Computed values

When the reaction O-[C5H10F3Si]* + MoO2Cl2 → O-MoOCl2(O[C5H10F3Si])* at a full inhibitor layer of (dimethylamino)dimethyl(3,3,3-trifluoropropyl)silane (bound by SiMe2(C2H4CF3)(NMe2) + H* → SiC5H10F3* + C2H7N; 2.1 per nm²) on a-SiO<sub>2</sub> with a surface OH coverage of 4.1 per nm² (surface cell area 1.45 nm², p = 10 Pa) is calculated with transition-state theory on HSE06-D3(BJ)//r²SCAN+rVV10 (remark: not checked against measurements; an unconfirmed saddle; one patch of a glass that a learned potential made; the slab has a lower form; with estimated vibrations), the log10 of the rate constant of the reaction from the adsorbed state in s⁻¹ (400 °C) is -3.5.
We ran transition-state theory on r²SCAN+rVV10 on the reaction RuCpEt(CO)2 → Ru(C5H5)(CO)2* + Et* (RuCpEt(CO)2 = dicarbonyl(cyclopentadienyl)(ethyl)ruthenium) at a full inhibitor layer of aniline (bound by aniline → C6H6N* + ½ H2; 4.5 per nm²), less one molecule per cell, on pristine TiN(100) (surface cell area 1.78 nm², p = 10 Pa) (remark: not checked against measurements; with estimated vibrations) and found that its Arrhenius activation energy of the reaction from the adsorbed state (250 °C) is 1.48 eV, its log10 of the prefactor of the reaction from the adsorbed state in s⁻¹ (250 °C) is 14.8, its log10 of the rate constant of the reaction from the adsorbed state in s⁻¹ (250 °C) is 0.6, its log10 of the reverse rate constant in s⁻¹ (250 °C) is 9.5 and its log10 of the forward rate per site in s⁻¹, ignoring the reverse reaction (250 °C) is -5.5.
When the reaction C4H9S* + H* → BuSH at a full inhibitor layer of butanethiol (bound by BuSH + NH2* → C4H9S* + NH3; 3.8 per nm²) on monoclinic HfO<sub>2</sub>(001) after amination to coverages of 3.8 nm⁻² bridging NH<sub>2</sub> and 3.8 nm⁻² bridging OH (1.06 nm² supercell) is calculated with transition-state theory on ωB97M-V//r²SCAN+rVV10 (remark: r2SCAN+rVV10 missed its lab check on layers' densities and losses; the slab has a lower form), the Arrhenius activation energy of desorption of the gaseous product (250 °C) is 1.26 eV and the log10 of the rate constant of desorption of the gaseous product in s⁻¹ (250 °C) is 5.7.